Calculated properties

* bilayer of GaSe-type In2SSe (S-In-In-Se from the bottom) in AbbA AccA stacking, site order: bottom to top, uppercase = anion: DFT-LDA (remark: not checked against measurements) relative stacking energy (reference: AbbA BaaB) 72.66 meV per unit cell, vertical separation between the closest atomic planes of neighboring layers 3.652 Å, out-of-plane potential difference (top minus bottom, in vacuum) 416.4 mV
* polar orthorhombic (Pca21) ZrO2 with La on 12.5% of the cation sites and Mo on 6.25% of the cation sites, stress-free, one quasi-random Zr26La4Mo2O64 cell, lowest unconstrained path found for polarization reversal in 32 formula units: r²SCAN+rVV10 V/N$_{cation}$ at the transition state 35.76 Å3, theoretical band gap (at the transition state) 2.2 eV
* HF$_2$⁻ etching of the Si–Sb bond of Si(OH)$_3$–SbH$_2$ in water, a cluster representation of antimony-doped silicon, 3 additional explicit water molecules, 1 M etchant, associative mechanism: ωB97M-V/SMD//B3LYP-D4 (remark: this method missed its lab check; in ωB97M-V/SMD it lies below a neighboring minimum, so is no barrier from that side) ΔG(isolated reactants → transition state 2) for cleavage of the Si–Sb bond at 25 °C 24.2 kJ/mol
* amorphous Ga-Zn oxide (Ga:Zn = 1:2), O atom (bonded to 1 Ga and 2 Zn; 2.64 Å from the defect) at an O vacancy holding two H (charge +2; as one H on metal and a hydroxyl; the missing O was bonded to 1 Ga and 3 Zn; nearest metals Ga at 1.7 Å, Zn at 2.3 Å, Zn at 2.8 Å, Zn at 3.0 Å and Zn at 3.4 Å): HSE06 on r²SCAN geometries (remark: such values missed their lab check; a learned potential made the glass) ¹⁷O quadrupolar coupling constant C_Q 4.50 MHz
* bare (0001)-oriented cobalt surface, Cl atom (bonded to 3 Co of the surface) of the adsorbed product of the step WCl5 → WCl4* + Cl*, coverage 1.19 × 10¹⁴ cm⁻²: r²SCAN ΔSCF on r²SCAN+rVV10 geometries (remark: its lab check passed, but had no case like this; the program warned about the relaxation's electronic state; the product may have lower forms) binding energy of the Cl 2p3/2 photoemission line (zero at the Fermi level, calibrated using one measured line) 198.57 eV
* dissociation of adsorbed HI into adsorbed H and I on Rh(111) with 7.0 preadsorbed Cl atoms per nm², surface cell area 1.01 nm²: r²SCAN+rVV10//rev-vdW-DF2 (remark: the same calculation in rev-vdW-DF2 missed its lab check on clean surfaces' barriers; the slab's lower magnetic state isn't used) reverse activation barrier from the separately adsorbed products 1.19 eV
* gaseous WH2, name: tungsten dihydride: G0W0@ωB97X-D3(BJ)//ωB97X-D3(BJ) (remark: not checked against measurements) vertical ionization energy from occupied level 7 (counted from the HOMO, degenerate levels as one) 12.1 eV
* NiO (100) surface, no adsorbates, reaction Ni* + B(CH3)3(g) → [1 B in Ni's place, with 1 CH3 adsorbed]* + Ni(CH3)2(g) at a top Ni atom (originally bonded to 5 O), 1.38 nm² surface cell: rev-vdW-DF2//r²SCAN+rVV10 (remark: not checked against measurements; another spin state is close in energy) energy of reaction for the conversion 1.03 eV
* amorphous phase of In-Ga-Zn-O with 4:1:1 cation stoichiometry, Zn atom (neighbours O at 1.93, 1.95 and 2.07 Å; H at 1.68 Å; nearest metal Ga at 3.03 Å; 1.68 Å from the defect) at an O vacancy holding one H (charge -1; as H on metal; the missing O was bonded to 2 In, 1 Ga and 1 Zn; nearest metals In at 1.7 Å, Ga at 1.8 Å, Zn at 2.3 Å, In at 2.5 Å and Zn at 3.8 Å): r²SCAN ΔSCF (remark: not checked against measurements; a learned potential made the glass; metals trap two of the electrons, and in HSE06 such forms are almost never as stable as charge +1; without the cell's charged background, about 0.2 eV higher per unit of positive charge) Zn 2p chemical shift in binding energy, referenced to the average of all Zn sites in the defect-free film -0.31 eV
* N_O with added F near the a-HfO$_2$/a-In$_2$O$_3$ interface, a-In$_2$O$_3$ side of interface 1, d = 0.6 Å: HISS (remark: one site in one model; the glass itself may hold the carrier; the defect moves or rebonds away from this site; an unsure charge correction; its depth differs with its charge; the same calculation in HSE06 missed its lab check) +4/-2 CTL referenced to the VBM of amorphous In$_2$O$_3$ 2.95 eV
* a regular C-C bond with added F near the interface of SiO2 on the polar faces of 4H-SiC (model 4), 1.1 Å into the 4H-SiC from interface 1, the Si face, (0001), of 4H-SiC against SiO2: TASK (remark: one site in one model; a metastable level in HSE06; the passivant doesn't stay bonded at the defect; the defect moves or rebonds away from this site; the same calculation in HSE06 missed its lab check) ε(+1/0) − E$_{VBM}$, 4H-SiC 1.27 eV
* perovskite CaTiO$_3$ supercell of 8 formula units with 2 Ca replaced by Bi and another 1 Ca removed, most stable of the arrangements considered, mechanically free, symmetry Pm, pseudocubic a, b, c from shortest to longest: r²SCAN+rVV10 (remark: this method missed its lab check; the perovskite cell's tilts and polarity may come from its cation order; the cell is polar, so this may be a frozen ferroelectric's response) soft-mode frequency (E ∥ a) 68 cm^-1, soft-mode wavenumber along b 91 cm^-1, ω$_{soft}$ (E ∥ c) 65 cm^-1, soft-mode dielectric strength normalised to the sum over all polar phonons (E ∥ a) 0.36, relative weight of the soft mode in the phonon part of the permittivity (E ∥ b) 0.68, fractional soft-mode contribution to ε$_{ion}$ along c 0.11
* amorphous InGaZnO$_4$ generated with a cooling rate of 3 K/ps, In atom (bonded to 5 O; 2.19 Å from the defect) at an O vacancy (charge +2; the missing O was bonded to 2 In and 2 Zn; nearest metals Zn at 2.1 Å, In at 2.2 Å, In at 2.3 Å, Zn at 2.5 Å and Ga at 2.7 Å): r²SCAN (remark: not checked against measurements; a learned potential made the glass; includes a lasting rearrangement of the glass; without the cell's charged background, about 0.2 eV higher per unit of positive charge; with the core hole its sign may differ) In 1s binding energy shift in the initial-state approximation, relative to the In mean in the pristine film -0.07 eV, change in the atom's initial-state In 1s binding energy on introducing the defect -0.04 eV
* antiparallel bilayer of H-WTe2 midway between AbA BaB and AbA CbC stacking, site order: bottom to top, uppercase = anion: HSE06-D3(BJ) on r²SCAN+rVV10 geometries (remark: not checked against measurements; sensitive to the layer spacing, which this method didn't relax) total energy referenced to the AbA BaB-stacked structure 73.83 meV per unit cell
* the reaction SiCl4* → SiCl3* + Cl* on Co/Si-terminated CoSi(100) precovered with 20.5 Co per nm², 1.17 nm² cell: r²SCAN+rVV10//rev-vdW-DF2 (remark: the same calculation in rev-vdW-DF2 missed its lab check on clean surfaces' barriers; the energy of spin polarization is rev-vdW-DF2's; the slab's lower magnetic state isn't used; further bonds break past the saddle) forward barrier E$_a$,fwd, referenced to the adsorbed reactant 0.25 eV, TS energy vs. gas-phase reactant -0.67 eV
* gallium arsenide, gallium antisite on the arsenic site paired with a substitutional sulfur impurity at the arsenic site (Ga$_\text{As}$–S$_\text{As}$), charge 0, spin 1/2, about C1 symmetry, nucleus: Ga with 3 As at 2.44 to 2.48 Å and 1 Ga at 2.52 Å, 2.52 Å from the atom with the most spin: PBEsol on HSE06 geometries (remark: sensitive to the k-mesh; the isotropic part lacks core polarization) A$_{iso}$(⁶⁹Ga) 357 MHz, axial hyperfine coupling constant b of ⁶⁹Ga (with A∥ = a + 2b) 45.9 MHz